Calculated properties

| formula | system | functional | remark | result |
|---|---|---|---|---|
| RuOF* → RuO* + F* on Ru(0001) precovered with 13.8 Zn/nm² | 1.02 nm² cell | rev-vdW-DF2 | this method missed its lab check on clean surfaces' barriers | activation barrier from the adsorbed reactant 0.17 eV; energy of the transition state less that on the clean surface, both relative to the gas -1.39 eV |
| the reaction SiBr* → Br* + Si* on Mo(110) precovered with 14.3 Si per nm² | 1.12 nm² cell | rev-vdW-DF2 | this method missed its lab check on clean surfaces' barriers; the surface itself rearranges; a lower path, on which other bonds change too, may exist | activation barrier from the adsorbed reactant 0.67 eV |
| cyclo[C(C)CHCHCHCH]* → cyclo[C(C)CCHCHCH]* + H* on Ir(211) | - | optB88-vdW//rev-vdW-DF2 | the same calculation in rev-vdW-DF2 missed its lab check | activation barrier from the adsorbed reactant 0.93 eV |